When CH2CHO* + O* -> CH2CO* + OH* on Mo (110) is calculated with rev-vdW-DF2 (remark: not checked against measurements), the reaction energy at infinite separation of the adsorbed species is 0.84 eV.
We ran rev-vdW-DF2 on the reaction cyclo[CCHCH2CHCHCHCH2CH]* + O* → cyclo[CCCH2CHCHCHCH2CH]* + OH* on Rh(111) (remark: not checked against measurements) and found that its reaction energy at infinite separation of the adsorbed species is 0.17 eV.
When the reaction Ru(acac)2(CO)2 → C12H13O6Ru* + H* (by C-H scission; Ru(acac)2(CO)2 = bis(acetylacetonato)dicarbonylruthenium) on bare Ru(0001) (1.57 nm² cell) is calculated with optB88-vdW//r2SCAN+rVV10 (remark: not checked against measurements), the reaction energy before product desorption, relative to the separated reactants, with the surface annealed is -3.37 eV.
We ran rev-vdW-DF2//r2SCAN+rVV10 on the reaction O-SiH2I* + OH → O-SiH2(OH)* + I (ligand's substitution by a radical; following O-H* + SiH2I2 → O-SiH2I* + HI; the grafted Si is bonded to one O of the surface) on hydroxylated α-cristobalite SiO2(101) with 4.9 single silanols per nm² (1.63 nm² cell) (remark: not checked against measurements) and found that its ΔE_rxn from the separated reactants to the separated products is -2.18 eV, its best-site reaction energy including product desorption, from separated reactants to separated products (best of the sites found) is -2.41 eV, its ΔE_rxn from the separated reactants to the adsorbed products, prior to desorption is -2.41 eV and its desorption energy of the gaseous product is 0.23 eV.
We ran r2SCAN+rVV10//rev-vdW-DF2 on the reaction Ru(C6H6)(chd)* → Ru(chd)* + C6H6* on Ru/Si-terminated CsCl-type RuSi(110) (chd: 1,3-cyclohexadiene) (remark: this method puts whole depositions too far uphill) and found that its reaction energy at infinite separation of the adsorbed species is -1.55 eV.